First-principles data

r2SCAN predicts that Na2Pd3Sn5 (space group No. 36) has a calculated E_gap of 0.00 eV.